Calculated properties

Within ωB97M-V//r2SCAN+rVV10 with a CCSD(T) cluster correction, the etch step (*Si)2(*SiH)SiH + HCl(g) → (*Si)2SiHCl + *SiH2 (HCl breaking the Si-Si dimer bond) on silicon (100)-(2×1) with a single hydrogen on each dimer atom (1.18 nm² cell) (remark: not checked against measurements) is found to have a ΔE<sub>ads</sub> before reaction (negative if bound) of -0.14 eV and a ΔE from the separated reactants to the product of -0.94 eV.